Relaxed structures from a DFT study of an O vacancy near the interface of Hf0.5Zr0.5O2/SiO2 on Si(001)

They can include metastable forms and reference structures, such as a clean host or a free molecule. Learned potentials proposed many of the starting structures, and made any amorphous part.

A periodic cell (H8Hf34O259Si244Zr32), relaxed in HSE06:
577
Lattice="10.8885 10.8885 0 -10.8885 10.8885 0 1.0861 -0.355 38.0228" pbc="T T T"
O 3.025 8.215 -0.001
O -2.563 8.108 0.216
O 2.854 13.615 0.166
O -2.568 18.998 0.205
Si -1.426 9.265 0.272
Si -7.117 14.501 0.338
Si 4.032 14.738 0.296
Si -1.426 20.153 0.262
Si 1.843 1.963 0.416
Si 1.998 7.012 0.394
Si -6.763 9.416 0.443
Si 4.1 9.365 0.44
Si 1.596 12.612 0.423
Si 2.014 17.963 0.387
Si -3.672 6.962 0.506
Si -3.684 17.857 0.495
Si -1.662 3.567 0.634
Si -3.433 12.679 0.594
Si 7.529 12.689 0.588
Si -1.742 14.447 0.633
Si 0.244 8.141 1.558
Si 2.83 10.935 1.624
Si -8.014 11.025 1.613
Si 0.243 19.046 1.55
Si 2.983 5.381 1.733
Si -2.423 10.903 1.724
Si 8.493 10.9 1.719
Si -5.307 13.637 1.673
Si 5.682 13.671 1.663
Si 3.026 16.354 1.721
Si -2.559 5.377 1.812
Si -5.247 8.187 1.755
Si 5.638 8.178 1.754
Si -2.59 16.272 1.807
Si 0.188 2.778 1.855
Si 0.091 13.645 1.852
Si -1.102 6.796 3.014
Si 1.528 9.53 3.004
Si -9.35 9.578 2.964
Si 7.037 9.566 3.05
Si 4.277 12.263 2.977
Si -1.104 17.683 2.998
Si -6.546 6.801 3.131
Si 4.331 6.763 3.105
Si -3.855 9.563 3.063
Si -6.611 12.254 3.059
Si -4.006 14.992 3.136
Si 1.553 15.046 3.063
Si -1.063 1.295 3.163
Si -3.957 4.108 3.163
Si 1.539 4.172 3.151
Si -1.114 12.178 3.193
Si -2.517 2.706 4.418
Si -7.979 8.212 4.365
Si -2.484 8.163 4.386
Si 2.913 8.173 4.374
Si -5.247 10.895 4.425
Si 5.633 10.913 4.383
Si -7.966 13.63 4.427
Si -2.562 13.598 4.42
Si 2.927 13.627 4.371
Si 0.21 16.377 4.438
Si -2.483 19.051 4.375
Si -5.243 5.468 4.539
Si 0.193 5.508 4.489
Si 5.634 5.463 4.541
Si -10.623 10.84 4.495
Si 0.252 10.835 4.496
Si -1.167 4.089 5.791
Si 4.254 4.086 5.829
Si -3.834 6.833 5.814
Si 7.053 6.833 5.802
Si 1.571 6.857 5.799
Si -6.61 9.532 5.778
Si -1.151 9.499 5.804
Si 4.285 9.534 5.751
Si -9.29 12.255 5.813
Si -3.902 12.255 5.793
Si 1.604 12.26 5.782
Si 6.995 12.252 5.766
Si -1.169 14.979 5.76
Si 4.251 14.969 5.798
Si 1.568 17.745 5.765
Si -1.147 20.387 5.791
Si 0.207 2.729 7.147
Si -5.231 8.185 7.149
Si 5.66 8.191 7.137
Si -2.522 10.889 7.123
Si 8.367 10.887 7.11
Si 0.206 13.618 7.122
Si 5.644 13.617 7.13
Si 2.909 16.367 7.125
Si -2.505 5.447 7.178
Si 2.908 5.478 7.152
Si 0.208 8.167 7.179
Si -7.938 10.902 7.175
Si 2.951 10.903 7.152
Si -5.248 13.618 7.155
Si -2.499 16.336 7.162
Si 0.208 19.048 7.163
Si -1.178 1.361 8.483
Si -3.897 4.08 8.505
Si 1.558 4.118 8.5
Si -6.599 6.805 8.496
Si -1.146 6.808 8.543
Si 4.296 6.816 8.499
Si -9.321 9.526 8.506
Si -3.863 9.549 8.506
Si 1.573 9.538 8.506
Si 7.027 9.549 8.498
Si -6.575 12.267 8.534
Si -1.169 12.255 8.479
Si 4.317 12.266 8.514
Si -3.887 14.973 8.505
Si 1.556 15.009 8.479
Si -1.145 17.696 8.533
Si 2.951 2.786 9.845
Si 0.171 10.876 9.835
Si 11.054 10.868 9.834
Si 2.952 13.676 9.826
Si -5.246 5.444 9.867
Si 0.208 5.445 9.895
Si 5.648 5.449 9.867
Si -7.938 8.179 9.864
Si -2.524 8.18 9.883
Si 2.953 8.187 9.865
Si 8.366 8.179 9.877
Si -5.194 10.913 9.878
Si 5.694 10.914 9.868
Si -2.538 13.599 9.861
Si 8.344 13.597 9.861
Si 0.209 16.332 9.884
Si 1.558 1.38 11.077
Si 1.564 12.275 11.074
Si -1.206 4.086 11.202
Si -3.904 6.818 11.222
Si 1.585 6.826 11.223
Si 6.988 6.82 11.222
Si -6.535 9.534 11.203
Si 4.357 9.539 11.202
Si -1.201 14.977 11.2
Si 1.583 17.709 11.221
Si 4.315 4.109 11.276
Si -1.183 9.543 11.267
Si 9.703 9.539 11.267
Si 7.023 12.248 11.291
Si -3.861 12.25 11.293
Si 4.31 14.993 11.273
Si 0.172 2.656 12.438
Si -7.923 10.975 12.405
Si 2.968 10.98 12.404
Si 0.176 13.548 12.437
Si -2.554 5.466 12.577
Si 2.965 5.522 12.611
Si -5.207 8.182 12.638
Si 0.219 8.179 12.582
Si 5.683 8.184 12.637
Si -2.551 16.356 12.576
Si 2.963 16.407 12.61
Si 0.218 19.064 12.58
Si -2.557 10.854 12.703
Si 8.329 10.852 12.701
Si -5.212 13.623 12.663
Si 5.673 13.621 12.661
Si 1.53 4.047 13.709
Si -9.223 9.607 13.747
Si 1.668 9.611 13.746
Si 1.53 14.936 13.713
Si -1.161 6.821 13.931
Si -6.612 12.206 13.929
Si -1.102 12.216 13.931
Si 4.277 12.207 13.932
Si 9.783 12.214 13.932
Si -1.16 17.709 13.932
Si -3.877 15.017 14.029
Si 7.008 15.016 14.029
Si -6.637 6.925 14.054
Si 4.253 6.928 14.055
Si -3.884 9.482 14.154
Si 7.005 9.482 14.156
Si 2.621 2.524 15.07
Si 0.041 5.183 15.065
Si 2.622 13.413 15.073
Si 0.043 16.073 15.068
Si 0.561 0.189 15.166
Si -2.168 2.972 15.192
Si -7.61 8.783 15.221
Si 3.279 8.785 15.221
Si -5.791 10.407 15.23
Si 5.098 10.408 15.232
Si 0.563 11.08 15.166
Si -2.165 13.862 15.193
Si -5.035 5.773 15.323
Si 5.855 5.774 15.323
Si -2.646 7.85 15.472
Si 8.243 7.85 15.473
O 1.561 1.401 15.6
O 1.562 12.291 15.604
O -1.053 4.089 15.665
O -1.05 14.978 15.669
O -3.825 6.77 15.771
O 7.064 6.77 15.774
H 0.825 5.808 16.152
H 0.826 16.699 16.155
O 3.045 3.331 16.414
O 3.047 14.22 16.416
O -2.718 13.098 16.527
O 8.168 13.098 16.528
O 0.324 10.262 16.569
H -5.512 10.834 16.631
H 5.377 10.835 16.633
O 0.325 21.15 16.57
O 5.126 5.411 16.734
O 2.501 8.671 16.691
O 5.126 16.301 16.735
O 2.501 19.558 16.692
O -1.975 8.108 16.958
O -1.974 18.997 16.959
Si 1.297 9.38 17.541
Si 1.298 20.268 17.542
O -4.413 14.45 17.922
O 6.475 14.452 17.923
Si 2.583 3.397 17.962
O -0.846 5.942 18.003
Si -3.025 13.626 18.025
Si 7.862 13.626 18.025
Si 2.584 14.287 17.963
O -0.847 16.83 18.004
O 1.068 4.007 18.085
Si 5.313 4.66 18.141
O 1.068 14.896 18.086
Si 5.313 15.549 18.142
Si -1.094 7.53 18.203
O 0.344 8.268 18.225
Si -1.093 18.419 18.204
O 0.345 19.156 18.226
O -1.665 3.505 18.5
O -1.665 14.393 18.501
O 3.824 4.219 18.636
Si -0.386 4.521 18.65
O -8.237 12.809 18.585
O 2.652 12.809 18.586
O 3.824 15.109 18.639
O -8.912 10.277 18.704
O 1.975 10.278 18.703
Si -0.386 15.41 18.651
O -3.416 12.417 18.996
O 7.472 12.418 18.997
O -4.958 5.585 19.32
O 5.931 5.584 19.319
Si -8.828 11.664 19.54
Si 2.06 11.664 19.54
O -1.86 7.773 19.64
O -1.86 18.662 19.641
O 0.555 1.262 19.918
O 0.554 12.152 19.917
O -4.241 10.113 20.005
O 6.648 10.113 20.005
O -0.171 4.758 20.225
O -0.17 15.646 20.225
Si -3.364 11.465 20.286
Si 7.525 11.465 20.286
O -1.774 11.158 20.485
O 9.114 11.158 20.484
Si -4.516 5.226 20.837
Si -4.515 16.114 20.837
O -7.958 11.507 20.886
O 2.93 11.506 20.886
Si -0.507 1.041 21.088
O -3.067 4.585 21.117
Si -0.507 11.929 21.088
O -3.066 15.473 21.117
Si -1.681 8.019 21.238
Si -1.68 18.907 21.238
Hf -4.891 8.829 21.332
Hf 5.999 8.828 21.331
O -4.529 6.699 21.531
O 6.36 6.699 21.53
O -5.604 15.08 21.482
O 5.283 15.08 21.482
O -0.505 8.971 21.613
O -0.504 19.859 21.613
O 3.262 5.79 21.721
O -3.823 12.132 21.674
O 7.067 12.131 21.674
O 3.262 16.678 21.723
Zr -1.165 4.492 21.842
Zr -1.164 15.381 21.843
O -0.856 2.43 21.918
O -6.735 8.265 21.943
O 4.154 8.265 21.941
O -0.856 13.319 21.918
O -3.026 8.598 22.047
O 7.864 8.598 22.048
O -1.556 6.617 22.097
O -1.555 17.505 22.097
O 2.858 3.18 22.211
Si 3.896 4.398 22.245
O 1.563 7.718 22.2
O 2.858 14.068 22.212
Si 3.895 15.286 22.247
O 1.562 18.606 22.203
O 0.141 0.301 22.379
Si 3.028 7.215 22.427
O 0.143 11.19 22.378
Si 3.027 18.103 22.43
O -5.459 10.283 22.623
O 5.433 10.281 22.624
Hf -7.751 11.96 22.798
Hf 3.136 11.96 22.798
O 0.397 4.812 23.187
Zr 0.698 9.252 23.16
O 0.397 15.7 23.189
Zr 0.698 20.141 23.163
O -8.296 9.999 23.315
O 2.593 9.998 23.314
Zr -3.301 6.662 23.368
Zr -3.3 17.551 23.368
Hf -4.305 11.77 23.569
Hf 6.585 11.77 23.57
O -6.004 12.836 23.61
O 4.885 12.835 23.609
O 1.591 1.847 23.76
O 1.591 12.736 23.762
O 3.847 4.622 23.9
O -4.419 5.044 23.875
O 3.847 15.509 23.902
O -4.418 15.932 23.874
Hf -0.45 1.575 23.984
O -2.031 4.9 23.975
Hf -0.451 12.464 23.984
O -2.477 12.894 24.042
O 8.412 12.894 24.042
O -2.031 15.789 23.976
O 3.349 7.23 24.097
O -5.006 7.634 24.104
O 5.883 7.634 24.104
O 3.349 18.119 24.099
Hf 1.85 3.853 24.222
Zr -6.445 9.226 24.176
Zr 4.444 9.226 24.174
Hf 1.849 14.741 24.225
O 0.584 7.855 24.719
O 0.584 18.743 24.722
Zr -0.459 6.048 24.783
O -2.163 7.468 24.835
O -0.255 10.662 24.795
O 10.635 10.662 24.798
Zr -0.459 16.936 24.785
O -2.163 18.356 24.836
O -4.645 10.186 24.941
O 6.243 10.187 24.944
Hf 5.043 5.949 25.044
Hf 5.042 16.837 25.045
O -7.174 11.232 25.132
O 3.714 11.233 25.129
Zr -3.378 14.532 25.075
Zr 7.511 14.532 25.075
O 0.116 3.089 25.309
O 0.116 13.976 25.311
O 1.389 5.503 25.498
O 1.389 16.392 25.501
O -4.315 12.601 25.568
O 6.574 12.602 25.567
Zr -6.351 13.105 25.771
Zr 4.539 13.105 25.77
O 2.707 3.032 25.948
O 2.707 13.92 25.95
O -5.302 14.933 25.986
O 5.587 14.933 25.986
Hf 2.153 7.339 26.068
O -7.184 8.79 26.085
O 3.706 8.79 26.083
Hf 2.152 18.227 26.071
O -4.182 6.291 26.383
O 6.707 6.288 26.383
O 3.762 6.063 26.57
O -2.259 9.769 26.586
O 8.629 9.771 26.588
O 3.762 16.951 26.573
O -1.097 6.016 26.66
O -1.097 16.904 26.662
Hf -2.58 7.596 26.843
Hf 8.308 7.596 26.844
Hf -0.348 10.46 26.841
Hf 10.539 10.461 26.845
Zr -4.051 10.655 26.811
Zr 6.834 10.654 26.815
O 1.469 0.797 26.93
O 1.275 9.139 26.935
O 1.469 11.685 26.926
O 1.274 20.028 26.938
O -2.899 3.767 26.973
Zr -7.86 10.488 26.977
Zr 3.03 10.488 26.974
O -2.9 14.654 26.973
O -0.943 1.487 27.124
O -0.944 12.373 27.124
Hf 0.932 2.735 27.212
Hf 0.934 13.623 27.216
O -6.177 11.803 27.404
O 4.713 11.802 27.401
O -4.361 8.825 27.628
O 6.53 8.82 27.628
Zr -4.386 4.942 27.955
Zr -4.387 15.828 27.955
O 1.898 6.89 28.109
O -0.921 7.932 28.106
O 1.901 17.782 28.112
O -0.922 18.821 28.108
O -3.613 12.046 28.235
O 7.277 12.049 28.234
O -0.494 3.937 28.265
O -0.496 14.825 28.266
O 2.25 3.777 28.392
O 2.25 14.671 28.393
Hf -2.01 13.411 28.458
Hf 8.879 13.413 28.46
O -5.973 14.568 28.521
O 4.916 14.57 28.52
Zr 3.358 5.488 28.56
O -2.859 6.188 28.607
Zr 3.358 16.38 28.564
O -2.86 17.075 28.609
Hf -0.926 5.879 28.822
Hf -0.928 16.767 28.823
O -5.68 6.422 28.916
O 5.208 6.419 28.916
O -0.267 10.343 28.932
O 10.619 10.345 28.936
O -8.114 9.719 28.958
O 2.777 9.716 28.954
Zr 0.826 8.526 29.053
Zr 0.824 19.417 29.055
Zr -5.28 12.786 29.268
Zr 5.61 12.791 29.266
O 0.917 1.88 29.447
O 0.921 12.77 29.437
Hf 5.782 8.347 29.464
Hf -5.11 8.352 29.463
O -3.589 14.363 29.483
O 7.3 14.367 29.482
O -5.482 10.482 29.708
O 5.41 10.476 29.701
O -7.15 12.403 29.971
O 3.744 12.402 29.965
O 0.184 6.948 30.195
O 0.184 17.835 30.195
Hf 2.36 2.976 30.282
O -1.63 12.769 30.341
O 9.255 12.77 30.344
Hf 2.363 13.862 30.281
O 2.898 5.109 30.445
O -3.506 8.225 30.46
O 7.385 8.226 30.462
O 2.906 15.993 30.45
Hf -7.275 10.377 30.599
Hf 3.619 10.372 30.593
Zr 0.004 11.386 30.654
Zr 10.887 11.386 30.663
O -1.331 4.668 30.825
O -1.332 15.554 30.829
O -6.46 8.494 30.979
O 4.432 8.492 30.981
O 0.904 9.369 30.966
O 0.901 20.258 30.97
O -5.034 13.393 31.332
O 5.852 13.404 31.331
Zr -2.961 14.142 31.487
Zr 7.926 14.145 31.488
O 1.967 0.863 31.698
O 1.067 3.698 31.738
O 1.977 11.749 31.678
O 1.066 14.582 31.734
Si -0.297 4.511 32.044
Si -3.163 8.427 32.021
Si 7.726 8.427 32.024
Si -0.297 15.395 32.046
O 3.52 3.396 32.14
O 3.512 14.275 32.147
O -3.797 4.954 32.176
Hf 0.284 7.876 32.225
O -3.801 15.841 32.167
Hf 0.285 18.758 32.224
O 2.413 7.226 32.344
O -1.703 7.87 32.277
O 2.414 18.109 32.34
O -1.702 18.758 32.278
O -3.406 9.973 32.397
O 7.481 9.972 32.403
O -0.992 11.009 32.365
O 9.889 11.018 32.376
Zr 2.525 5.197 32.552
Si -6.051 13.498 32.6
Si 4.837 13.497 32.603
Zr 2.525 16.081 32.557
O 0.353 5.827 32.698
O -3.06 12.61 32.721
O 7.817 12.614 32.72
O 0.355 16.71 32.701
O -7.658 9.853 32.779
O 3.229 9.852 32.776
O -4.36 7.615 32.853
O 6.529 7.613 32.854
O 4.755 5.975 33.046
Hf -6.811 7.968 33.035
Hf 4.075 7.969 33.042
Si -2.46 11.149 33.013
Si 8.417 11.154 33.02
O -6.628 12.024 32.988
O 4.272 12.017 32.98
O 4.758 16.863 33.05
Si -8.134 11.37 33.089
Si 2.762 11.374 33.072
O -1.096 3.607 33.164
Si -4.486 5.967 33.193
Si 6.401 5.964 33.187
O -1.093 14.491 33.168
O -5.432 14.216 33.933
O 5.437 14.21 33.941
O 0.306 8.724 34.02
O 0.309 19.61 34.016
O 1.931 0.765 34.42
O 1.937 11.681 34.389
O 2.446 5.241 34.505
O 2.459 16.137 34.511
O -3.678 5.857 34.604
O -2.599 10.961 34.634
O 8.264 10.974 34.641
O -3.681 16.737 34.598
Si -0.886 3.448 34.82
Si -0.882 14.333 34.825
O 3.436 7.645 34.905
O 3.435 18.551 34.898
O 0.634 2.88 35.17
O 0.641 13.779 35.176
O 3.497 2.537 35.34
O -1.611 7.469 35.344
O -2.071 13.395 35.346
O 8.809 13.407 35.341
O -1.609 18.353 35.335
O -1.237 4.916 35.381
O 3.497 13.427 35.425
Si -5.773 13.653 35.44
O -1.242 15.8 35.383
Si 1.978 1.966 35.523
Si 2.462 6.491 35.533
Si -0.123 8.154 35.456
Si 1.97 12.84 35.533
Si 5.12 13.69 35.468
Si 2.47 17.393 35.531
Si -0.121 19.039 35.45
Si -2.384 6.067 35.573
Si -3.054 12.135 35.643
O -4.665 12.453 35.569
O 6.216 12.477 35.614
Si -2.386 16.954 35.567
Si 7.826 12.15 35.656
O 0.958 7.014 35.827
O 0.96 17.9 35.824
O -0.08 9.232 36.701
O 5.438 14.692 36.715
O -0.081 20.122 36.691
O -5.593 14.539 36.789
O 2.023 1.392 37.033
O 2.879 5.904 36.99
O 1.886 12.143 36.992
O 2.909 16.836 36.992
O -3.005 5.999 37.07
O -3.016 16.892 37.06
H -5.027 9.6 37.242
H 5.815 9.57 37.237
O -2.745 11.691 37.154
O 8.174 11.706 37.157
H -0.137 3.648 37.316
H -0.196 14.496 37.313
O -6.79 7.949 38.016
